Computed values

When Al6MnCa in P4/mmm is calculated with DFT-r2SCAN (remark: doubtful), the volume is 19.3 Å³/atom.
When Ta2GaC MAX phase in P63/mmc (at 16 GPa) is calculated with DFT (LDA), the density of states within about 0.2 eV of the Fermi level is 0.350 states/eV per atom.
We ran HISS on Ru6Nb2Ta3Ni in P4mm and found that its calculated band gap is 0.00 eV.
We ran BEEF-vdW on Fe4ReY in F-43m and found that its volume is 14.3 Å³/atom.
When BiPbCa2O6 in R3 is calculated with MACE-MPA-0 (machine-learned potential), the formation energy is -1.96 eV/atom.
We ran DFT-PBEsol on ScGdY2S6 in C2/m and found that its net magnetic moment is 0.70 μB/atom.
When SrCaCo4As4 in I422 is calculated with DFT-r2SCAN, the calculated band gap is 0.00 eV.
We ran SevenNet-l3i5 (machine-learned potential) on NiFe3Si4 in R3 and found that its shear modulus (Hill average) is 67.75 GPa, its Young's modulus (Hill average) is 184.1 GPa, its elastic constant C11 is 323.1 GPa, its elastic constant C12 is 185.5 GPa, its elastic constant C13 is 155.4 GPa and its elastic constant C33 is 319.0 GPa.
When Fe4RuTi5 in P4/mmm (+1.6% [110] uniaxial strain) is calculated with DFT-PBEsol, the volume is 12.8 Å³/atom.
When PdBaO3 in P6_3/mmc is calculated with BEEF-vdW (remark: doubtful), the hole mass (harmonic mean over directions) is 2.870 m_e.
When C8H6I2N2 in Pca2_1 is calculated with DFT (LDA) (remark: doubtful), the mean electron effective mass is 1.79 m_e.
When PtCaP6 in C2/m is calculated with DFT-r2SCAN, the bulk modulus is 52 GPa.
We ran r²SCAN+D3(BJ) on AlSF in Amm2 and found that its volume is 18.4 Å³/atom.
When HfTiN2 in R-3m (under an applied pressure of 6 GPa) is calculated with optB88-vdW, the density of states within about 0.2 eV of the Fermi level is 0.397 states/eV per atom and the mean Fermi velocity is 6.303 10⁵ m/s.
We ran MS-PBEl on Pd4MnZr3 in P4/mmm (remark: doubtful: it includes the strain energy of another functional's geometry) and found that its formation energy is -0.61 eV/atom.
We ran DFT-PBEsol on Hf2MgO5 in Cmcm (lattice parameters set to MgNb2O5 values) and found that its calculated smallest direct gap is 4.015 eV.